Relaxed structures from a DFT study of S on Ge's site at the 30° Shockley partial in Ge (Fd-3m)

They can include metastable forms and reference structures, such as a clean host or a free molecule. Learned potentials proposed many of the starting structures, and made any amorphous part.

The defect in the perfect supercell (Ge575S), relaxed in r2SCAN:
576
Lattice="20.8635 -19.6703 0 20.8635 19.6703 0 0 0 16.0607" pbc="T T T"
Ge 20.863 -17.216 -0.002
Ge 16.229 -13.936 -0.001
Ge 23.182 -13.937 -0.001
Ge 18.547 -13.117 -0.001
Ge 25.501 -13.116 -0.001
Ge 18.546 -10.658 -0.001
Ge 25.501 -10.659 0
Ge 13.91 -9.837 -0.001
Ge 20.864 -9.838 0
Ge 27.818 -9.833 0.005
Ge 20.863 -7.379 0
Ge 27.758 -7.378 0.038
Ge 16.228 -6.558 -0.001
Ge 23.18 -6.558 0.003
Ge 16.227 -4.1 -0.001
Ge 23.178 -4.1 0.003
Ge 30.114 -4.084 0.025
Ge 37.094 -4.092 0.009
Ge 18.545 -3.28 0
Ge 25.494 -3.278 0.008
Ge 25.497 -0.819 0.004
Ge 32.434 -0.764 0.037
Ge 39.407 -0.825 -0.002
Ge 20.863 0 -0.001
Ge 27.814 0.003 0.007
Ge 34.77 -0.002 0.004
Ge 6.956 2.46 -0.002
Ge 27.817 2.461 0.002
Ge 34.775 2.457 -0.001
Ge 30.135 3.278 0.002
Ge 37.092 3.276 -0.001
Ge 9.275 5.74 -0.001
Ge 32.455 6.555 -0.001
Ge 11.585 9.01 0.01
Ge 30.055 -6.543 0.073
Ge 32.413 -3.208 0.072
Ge 13.903 12.297 0.117
Ge 19.705 -16.395 2.007
Ge 19.705 -13.936 2.007
Ge 26.66 -13.934 2.008
Ge 15.07 -13.116 2.007
Ge 22.023 -13.116 2.007
Ge 15.07 -10.657 2.006
Ge 22.023 -10.658 2.008
Ge 28.974 -10.655 2.012
Ge 10.434 -9.836 2.005
Ge 17.387 -9.838 2.007
Ge 24.341 -9.837 2.01
Ge 31.29 -9.834 2.017
Ge 10.435 -7.378 2.004
Ge 17.387 -7.379 2.007
Ge 24.317 -7.379 2.024
Ge 31.28 -7.376 2.037
Ge 12.752 -6.558 2.006
Ge 19.705 -6.559 2.009
Ge 26.623 -6.551 2.044
Ge 5.796 -4.099 2.004
Ge 12.751 -4.099 2.006
Ge 19.703 -4.101 2.007
Ge 26.645 -4.094 2.022
Ge 33.608 -4.086 2.036
Ge 8.114 -3.278 2.005
Ge 15.068 -3.279 2.006
Ge 22.02 -3.28 2.011
Ge 28.959 -3.267 2.031
Ge 35.928 -3.276 2.017
Ge 1.158 -0.823 2.005
Ge 8.114 -0.819 2.005
Ge 15.068 -0.821 2.005
Ge 22.022 -0.821 2.007
Ge 28.967 -0.81 2.022
Ge 35.93 -0.818 2.011
Ge 3.476 -0.002 2.005
Ge 10.432 0.002 2.005
Ge 17.386 0 2.004
Ge 24.339 0 2.011
Ge 31.277 0.03 2.043
Ge 38.25 -0.003 2.007
Ge 3.477 2.457 2.006
Ge 10.433 2.461 2.005
Ge 17.386 2.459 1.999
Ge 24.341 2.458 2.006
Ge 31.288 2.48 2.022
Ge 38.25 2.456 2.007
Ge 5.796 3.277 2.006
Ge 12.752 3.28 2.003
Ge 19.705 3.278 2.002
Ge 26.658 3.28 2.009
Ge 33.614 3.277 2.009
Ge 12.751 5.739 2.002
Ge 19.705 5.737 1.997
Ge 26.66 5.737 2.005
Ge 33.615 5.735 2.007
Ge 8.114 6.556 2.008
Ge 15.063 6.575 1.984
Ge 22.023 6.556 2.001
Ge 28.978 6.556 2.007
Ge 15.059 9.047 1.976
Ge 22.023 9.015 1.996
Ge 28.979 9.014 2.004
Ge 17.386 9.835 1.987
Ge 24.341 9.835 2.001
Ge 17.354 12.291 1.976
Ge 24.34 12.293 1.997
Ge 19.686 13.111 1.983
Ge 26.659 13.113 2.002
Ge 19.702 15.569 2.002
Ge 22.022 16.389 2.002
Ge 33.595 -6.545 2.099
Ge 20.864 -17.214 4.014
Ge 23.182 -16.394 4.014
Ge 16.228 -13.936 4.015
Ge 23.183 -13.935 4.015
Ge 18.546 -13.116 4.015
Ge 25.5 -13.115 4.016
Ge 11.593 -10.656 4.014
Ge 18.546 -10.658 4.015
Ge 25.499 -10.657 4.019
Ge 13.911 -9.837 4.015
Ge 20.864 -9.838 4.017
Ge 27.816 -9.835 4.022
Ge 13.911 -7.378 4.014
Ge 20.855 -7.379 4.022
Ge 27.808 -7.377 4.033
Ge 9.275 -6.557 4.011
Ge 16.229 -6.559 4.016
Ge 23.168 -6.557 4.031
Ge 30.125 -6.556 4.041
Ge 9.274 -4.099 4.012
Ge 16.227 -4.1 4.014
Ge 23.175 -4.098 4.022
Ge 30.131 -4.096 4.029
Ge 37.091 -4.101 4.018
Ge 4.636 -3.28 4.011
Ge 11.591 -3.278 4.013
Ge 18.545 -3.281 4.014
Ge 25.491 -3.275 4.029
Ge 32.449 -3.269 4.04
Ge 4.636 -0.821 4.013
Ge 11.591 -0.819 4.013
Ge 18.546 -0.824 4.01
Ge 25.494 -0.817 4.023
Ge 32.451 -0.812 4.033
Ge 39.409 -0.823 4.015
Ge 0 -0.003 4.013
Ge 6.954 -0.001 4.013
Ge 13.91 0 4.012
Ge 20.863 -0.002 4.014
Ge 27.811 0.006 4.029
Ge 34.771 0.001 4.021
Ge 6.955 2.458 4.014
Ge 13.91 2.459 4.011
Ge 20.864 2.457 4.01
Ge 27.815 2.463 4.02
Ge 34.773 2.459 4.018
Ge 9.273 3.279 4.013
Ge 16.226 3.284 4.002
Ge 23.182 3.278 4.013
Ge 30.131 3.289 4.029
Ge 37.092 3.276 4.015
Ge 9.274 5.737 4.015
Ge 16.225 5.746 3.995
Ge 23.183 5.736 4.008
Ge 30.135 5.744 4.02
Ge 11.593 6.556 4.012
Ge 18.545 6.558 4.002
Ge 25.501 6.557 4.011
Ge 32.456 6.556 4.015
Ge 11.593 9.015 4.018
Ge 18.543 9.016 4.001
Ge 25.502 9.015 4.008
Ge 13.911 9.835 4.005
Ge 20.863 9.834 4.002
Ge 27.82 9.833 4.011
Ge 20.854 12.292 3.995
Ge 27.822 12.292 4.008
Ge 16.228 13.111 4.005
Ge 23.176 13.112 4
Ge 23.181 15.57 4.009
Ge 18.546 16.389 4.011
Ge 13.914 12.289 4.066
Ge 19.705 -16.394 6.022
Ge 19.706 -13.936 6.023
Ge 26.661 -13.934 6.023
Ge 15.069 -13.116 6.023
Ge 22.024 -13.116 6.023
Ge 15.069 -10.657 6.023
Ge 22.023 -10.657 6.025
Ge 28.981 -10.655 6.026
Ge 10.433 -9.836 6.021
Ge 17.388 -9.837 6.024
Ge 24.341 -9.836 6.027
Ge 10.433 -7.378 6.02
Ge 17.385 -7.379 6.026
Ge 24.34 -7.378 6.032
Ge 31.298 -7.377 6.037
Ge 12.75 -6.558 6.021
Ge 19.702 -6.558 6.03
Ge 26.657 -6.556 6.042
Ge 5.796 -4.099 6.018
Ge 12.75 -4.099 6.021
Ge 19.702 -4.1 6.025
Ge 26.657 -4.098 6.032
Ge 33.614 -4.102 6.037
Ge 8.114 -3.279 6.02
Ge 15.068 -3.28 6.021
Ge 22.018 -3.279 6.028
Ge 28.974 -3.277 6.036
Ge 35.933 -3.283 6.027
Ge 1.16 -0.822 6.02
Ge 8.114 -0.82 6.021
Ge 15.068 -0.821 6.02
Ge 22.02 -0.82 6.025
Ge 28.975 -0.819 6.032
Ge 35.932 -0.825 6.025
Ge 3.478 -0.001 6.021
Ge 10.432 0 6.021
Ge 17.387 -0.002 6.015
Ge 24.337 0.002 6.029
Ge 31.293 0.001 6.042
Ge 38.25 -0.003 6.023
Ge 3.478 2.457 6.022
Ge 10.433 2.459 6.021
Ge 17.387 2.456 6.009
Ge 24.339 2.46 6.024
Ge 31.295 2.459 6.031
Ge 38.251 2.455 6.022
Ge 5.796 3.278 6.022
Ge 12.751 3.278 6.019
Ge 19.705 3.276 6.015
Ge 26.657 3.281 6.027
Ge 33.614 3.277 6.026
Ge 12.753 5.736 6.019
Ge 19.706 5.734 6.01
Ge 26.658 5.739 6.022
Ge 33.614 5.735 6.024
Ge 8.116 6.557 6.024
Ge 15.073 6.55 6.011
Ge 22.024 6.556 6.013
Ge 28.977 6.558 6.028
Ge 15.074 9.006 6.006
Ge 22.026 9.014 6.01
Ge 28.978 9.016 6.023
Ge 10.436 9.835 6.028
Ge 17.39 9.832 6.01
Ge 24.343 9.835 6.013
Ge 17.397 12.291 6.006
Ge 24.344 12.293 6.007
Ge 19.712 13.11 6.01
Ge 26.661 13.113 6.013
Ge 19.706 15.568 6.018
Ge 22.023 16.39 6.018
Ge 33.615 -6.559 6.053
Ge 20.865 -17.215 8.029
Ge 23.183 -16.393 8.03
Ge 16.229 -13.937 8.03
Ge 23.184 -13.935 8.03
Ge 18.547 -13.116 8.031
Ge 25.502 -13.114 8.031
Ge 11.592 -10.657 8.03
Ge 18.547 -10.657 8.031
Ge 25.504 -10.656 8.033
Ge 13.909 -9.838 8.03
Ge 20.865 -9.837 8.033
Ge 27.822 -9.835 8.034
Ge 13.908 -7.379 8.03
Ge 20.867 -7.379 8.037
Ge 27.828 -7.377 8.045
Ge 9.272 -6.557 8.027
Ge 16.225 -6.558 8.032
Ge 23.187 -6.558 8.042
Ge 30.147 -6.56 8.049
Ge 9.273 -4.098 8.028
Ge 16.226 -4.099 8.03
Ge 23.18 -4.099 8.035
Ge 30.141 -4.102 8.037
Ge 37.093 -4.11 8.03
Ge 4.638 -3.279 8.026
Ge 11.59 -3.279 8.029
Ge 18.543 -3.278 8.031
Ge 25.497 -3.279 8.038
Ge 32.46 -3.289 8.048
Ge 4.637 -0.821 8.028
Ge 11.591 -0.82 8.029
Ge 18.543 -0.82 8.027
Ge 25.498 -0.82 8.036
Ge 32.458 -0.83 8.044
Ge 39.41 -0.826 8.028
Ge 0 -0.003 8.028
Ge 6.955 0 8.029
Ge 13.909 -0.001 8.027
Ge 20.861 0 8.03
Ge 27.816 0.001 8.038
Ge 34.774 -0.005 8.034
Ge 6.957 2.459 8.029
Ge 13.912 2.457 8.025
Ge 20.862 2.459 8.026
Ge 27.817 2.459 8.034
Ge 34.774 2.454 8.032
Ge 9.274 3.279 8.029
Ge 16.232 3.268 8.017
Ge 23.179 3.28 8.029
Ge 30.138 3.271 8.04
Ge 37.092 3.275 8.03
Ge 9.278 5.738 8.029
Ge 16.235 5.722 8.013
Ge 23.181 5.738 8.024
Ge 30.138 5.732 8.035
Ge 11.596 6.558 8.027
Ge 18.55 6.551 8.017
Ge 25.498 6.558 8.027
Ge 32.455 6.554 8.031
Ge 11.602 9.017 8.031
Ge 18.555 9.008 8.015
Ge 25.5 9.016 8.024
Ge 13.924 9.83 8.014
Ge 20.87 9.832 8.016
Ge 27.817 9.837 8.028
Ge 13.918 12.287 8.038
Ge 20.881 12.29 8.012
Ge 27.817 12.295 8.025
Ge 16.236 13.1 8.014
Ge 23.193 13.112 8.016
Ge 23.185 15.57 8.024
Ge 18.546 16.386 8.026
Ge 19.705 -16.395 10.037
Ge 19.707 -13.937 10.038
Ge 26.664 -13.933 10.037
Ge 15.069 -13.118 10.038
Ge 22.025 -13.115 10.038
Ge 15.068 -10.659 10.038
Ge 22.026 -10.656 10.04
Ge 28.99 -10.654 10.037
Ge 10.432 -9.836 10.036
Ge 17.386 -9.838 10.038
Ge 24.346 -9.836 10.041
Ge 10.431 -7.377 10.036
Ge 17.385 -7.379 10.038
Ge 31.367 -7.373 10.024
Ge 12.749 -6.558 10.037
Ge 19.702 -6.558 10.04
Ge 33.634 -4.168 10.023
Ge 5.796 -4.098 10.035
Ge 12.749 -4.099 10.037
Ge 19.702 -4.099 10.039
Ge 26.658 -4.098 10.046
Ge 8.114 -3.278 10.036
Ge 15.067 -3.279 10.037
Ge 22.02 -3.279 10.041
Ge 28.974 -3.277 10.038
Ge 35.932 -3.291 10.04
Ge 1.159 -0.823 10.036
Ge 8.115 -0.819 10.036
Ge 15.067 -0.821 10.036
Ge 22.02 -0.82 10.038
Ge 28.976 -0.821 10.045
Ge 35.934 -0.833 10.036
Ge 3.477 -0.001 10.036
Ge 10.432 0.001 10.037
Ge 17.386 -0.001 10.036
Ge 24.338 0.001 10.041
Ge 38.25 -0.006 10.036
Ge 31.299 2.445 10.049
Ge 3.479 2.458 10.037
Ge 10.434 2.46 10.036
Ge 17.387 2.456 10.031
Ge 24.339 2.459 10.037
Ge 38.251 2.452 10.037
Ge 5.797 3.279 10.037
Ge 12.753 3.279 10.033
Ge 19.704 3.278 10.033
Ge 26.657 3.279 10.039
Ge 33.614 3.272 10.04
Ge 12.76 5.736 10.031
Ge 19.705 5.736 10.029
Ge 26.658 5.738 10.036
Ge 33.614 5.732 10.039
Ge 15.081 6.547 10.014
Ge 8.118 6.559 10.037
Ge 22.023 6.557 10.031
Ge 28.976 6.558 10.037
Ge 15.081 8.997 10.014
Ge 22.024 9.015 10.029
Ge 28.977 9.016 10.035
Ge 10.443 9.839 10.041
Ge 17.393 9.83 10.012
Ge 24.341 9.835 10.032
Ge 17.408 12.287 10.014
Ge 24.344 12.294 10.03
Ge 19.718 13.105 10.013
Ge 26.66 13.114 10.034
Ge 19.709 15.562 10.03
Ge 22.023 16.389 10.032
Ge 24.354 -7.378 10.05
Ge 26.678 -6.556 10.057
Ge 33.712 -6.627 10.1
Ge 31.3 -0.02 10.056
Ge 20.864 -17.217 12.044
Ge 23.182 -16.394 12.045
Ge 16.227 -13.94 12.045
Ge 23.185 -13.935 12.046
Ge 18.545 -13.118 12.045
Ge 25.505 -13.112 12.045
Ge 11.591 -10.656 12.044
Ge 18.546 -10.659 12.046
Ge 25.506 -10.653 12.049
Ge 13.909 -9.837 12.044
Ge 20.864 -9.838 12.046
Ge 27.829 -9.834 12.044
Ge 13.909 -7.378 12.044
Ge 20.862 -7.379 12.046
Ge 9.273 -6.557 12.043
Ge 16.226 -6.558 12.045
Ge 23.179 -6.558 12.048
Ge 30.186 -6.54 12.018
Ge 37.103 -4.17 12.015
Ge 9.273 -4.098 12.043
Ge 16.226 -4.099 12.045
Ge 23.179 -4.099 12.049
Ge 4.637 -3.278 12.043
Ge 11.591 -3.278 12.044
Ge 18.544 -3.279 12.046
Ge 32.454 -3.333 12.016
Ge 4.638 -0.819 12.043
Ge 11.591 -0.82 12.044
Ge 18.544 -0.821 12.044
Ge 25.497 -0.819 12.049
Ge 39.405 -0.835 12.042
Ge 6.956 0.002 12.044
Ge 13.909 0 12.043
Ge 20.862 0 12.045
Ge 34.775 -0.012 12.043
Ge 34.772 2.45 12.048
Ge 6.959 2.462 12.044
Ge 13.911 2.459 12.041
Ge 20.863 2.458 12.042
Ge 27.817 2.459 12.047
Ge 9.277 3.285 12.044
Ge 16.229 3.278 12.038
Ge 23.18 3.279 12.044
Ge 30.134 3.279 12.047
Ge 37.09 3.27 12.044
Ge 9.285 5.746 12.043
Ge 16.229 5.735 12.03
Ge 23.181 5.737 12.04
Ge 30.136 5.738 12.044
Ge 11.603 6.568 12.037
Ge 18.546 6.558 12.035
Ge 25.499 6.558 12.043
Ge 32.455 6.555 12.045
Ge 11.662 9.027 12.015
Ge 18.544 9.017 12.029
Ge 25.5 9.016 12.04
Ge 20.862 9.834 12.035
Ge 27.818 9.835 12.043
Ge 13.951 9.933 11.972
Ge 20.867 12.293 12.029
Ge 27.819 12.294 12.042
Ge 16.149 13.041 11.971
Ge 23.183 13.112 12.037
Ge 23.183 15.571 12.04
Ge 18.539 16.376 12.036
Ge 20.859 19.664 12.044
Ge 27.851 -7.379 12.07
Ge 30.122 -4.089 12.054
Ge 25.497 -3.278 12.051
Ge 32.466 -0.852 12.07
Ge 27.815 0.001 12.05
Ge 13.789 12.378 12.286
Ge 5.796 -4.099 14.05
Ge 35.957 -3.338 14.032
Ge 1.161 -0.821 14.05
Ge 17.386 2.459 14.047
Ge 12.752 3.281 14.049
Ge 19.704 3.279 14.049
Ge 12.756 5.739 14.042
Ge 19.704 5.737 14.043
Ge 15.071 6.566 14.035
Ge 22.022 6.557 14.047
Ge 15.062 9.024 13.971
Ge 22.023 9.015 14.042
Ge 28.978 9.015 14.05
Ge 10.496 9.83 14.033
Ge 17.382 9.839 14.037
Ge 24.34 9.835 14.047
Ge 17.376 12.297 13.971
Ge 24.341 12.293 14.046
Ge 19.697 13.108 14.034
Ge 26.659 13.113 14.049
Ge 19.705 15.566 14.041
Ge 22.023 16.391 14.048
Ge 19.699 -16.404 14.051
Ge 19.702 -13.943 14.052
Ge 26.672 -13.92 14.052
Ge 15.069 -13.116 14.052
Ge 22.021 -13.12 14.052
Ge 15.069 -10.658 14.052
Ge 22.022 -10.66 14.053
Ge 29.002 -10.622 14.053
Ge 10.432 -9.836 14.051
Ge 17.387 -9.838 14.053
Ge 24.341 -9.838 14.054
Ge 10.433 -7.377 14.051
Ge 17.386 -7.379 14.053
Ge 24.338 -7.379 14.053
Ge 31.183 -7.371 14.124
Ge 12.75 -6.558 14.052
Ge 19.703 -6.559 14.054
Ge 26.657 -6.556 14.063
Ge 12.75 -4.099 14.052
Ge 19.703 -4.1 14.053
Ge 26.652 -4.098 14.061
Ge 33.57 -3.995 14.123
Ge 8.114 -3.278 14.051
Ge 15.068 -3.279 14.052
Ge 22.02 -3.279 14.055
Ge 28.968 -3.274 14.068
Ge 35.908 -0.855 14.052
Ge 8.115 -0.819 14.051
Ge 15.068 -0.82 14.051
Ge 22.021 -0.821 14.053
Ge 28.973 -0.816 14.06
Ge 3.479 0.003 14.051
Ge 10.432 0.001 14.051
Ge 17.386 0 14.051
Ge 24.338 0.001 14.056
Ge 31.292 0 14.062
Ge 38.237 -0.025 14.051
Ge 38.241 2.44 14.052
Ge 3.483 2.463 14.052
Ge 10.434 2.46 14.05
Ge 24.34 2.459 14.052
Ge 31.295 2.459 14.052
Ge 5.803 3.287 14.051
Ge 26.657 3.279 14.054
Ge 33.614 3.276 14.053
Ge 26.659 5.738 14.05
Ge 33.614 5.735 14.052
Ge 8.131 6.577 14.052
Ge 28.977 6.557 14.052
S 33.114 -6.204 14.903
Ge 16.226 5.744 16.043
Ge 18.544 9.016 16.04
Ge 13.896 9.828 15.987
Ge 20.863 9.834 16.049
Ge 20.857 12.292 16.043
Ge 16.229 13.127 15.988
Ge 23.182 -16.394 16.059
Ge 11.592 -10.656 16.059
Ge 13.91 -7.378 16.059
Ge 9.274 -6.557 16.058
Ge 9.274 -4.098 16.058
Ge 4.636 -3.279 16.057
Ge 11.591 -3.278 16.059
Ge 4.637 -0.82 16.058
Ge 11.592 -0.819 16.059
Ge 18.545 -0.821 16.058
Ge 6.955 0.001 16.058
Ge 13.909 0.001 16.058
Ge 13.911 2.46 16.056
Ge 20.863 2.458 16.056
Ge 9.274 3.28 16.058
Ge 16.227 3.283 16.053
Ge 23.181 3.279 16.059
Ge 23.182 5.737 16.055
Ge 30.137 5.736 16.059
Ge 11.595 6.551 16.053
Ge 18.546 6.558 16.05
Ge 25.5 6.557 16.057
Ge 25.501 9.015 16.055
Ge 27.819 9.835 16.057
Ge 27.819 12.293 16.056
Ge 23.177 13.112 16.052
Ge 23.181 15.57 16.055
Ge 18.551 16.389 16.052
Ge 20.862 19.667 16.057
